Computed values

[PBEsol+U] rhombohedral scandium borate [R-3c, #167], in the unit cell of AlBO3: reciprocal of the direction-averaged inverse hole effective mass = 1.276 m_e